Compound & Symmetry & Case & Theory & Calculated energy band gap [eV] \\
\hline
monoclinic lead cadmium mercury selenide (PbCd$_{6}$HgSe$_{8}$) & #6 & under biaxial strain of +1.5% in the (001) plane, other dimensions fixed & HSE06@PBE & 0.78 \\
trigonal Mg$_{2}$Br$_{3}$I & #156 & [11-20] axis strained uniaxially by +1.5% & PBE+D3(BJ) & 2.99 \\